First-principles data

| Compound | Case | Functional | Remark | Result |
|---|---|---|---|---|
| the aqueous cleavage of the Ge-Ge bond of Ge(OH)2-Ge on an edge of a ten-atom cage cut from germanium and capped with H, as on a (100) face (a cluster model of germanium) by HF2⁻ | 3 further explicit waters, etchant at 1 mol/L, associative path | ωB97M-V/C-PCM//B3LYP-D4 | this method missed its lab check | relative Gibbs energy of the post-reaction complex (25 °C, separated reactants as zero) 25.1 kJ mol⁻¹ |
| HCO on acac-precovered Rh(211) (1.7 acac/nm²) | 1.78 nm² cell, acac: acetylacetonate | r²SCAN+rVV10//rev-vdW-DF2 | the same calculation in rev-vdW-DF2 missed its lab check on clean surfaces; the slab's lower magnetic state isn't used | formation energy referenced to gas-phase CH₄, H₂O and H₂ 1.09 eV |